Computed values

r2SCAN meta-GGA gives near-interfacial V_O in an amorphous HfO₂/InGaZn₄O₇ bilayer, both layers amorphous (d = 2.7 Å from interface 1 into a-InGaZn₄O₇, first shell 1 Ga / 3 Zn) (remark: one site in one model; shallow levels aren't counted; includes a wider rearrangement of the stack; a lower structure may be missing) a stable charge across the gap of amorphous InGaZn4O7 of 2 e.
r2SCAN meta-GGA predicts that substitutional Sn on an Zn site near the amorphous Al₂O₃/amorphous InGaZn₄O₇ interface (d_int = 0.3 Å (in a-InGaZn₄O₇, from interface #1)) (remark: one site in one model; shallow levels aren't counted) has a stable charge across the gap of amorphous InGaZn4O7 of 2 e.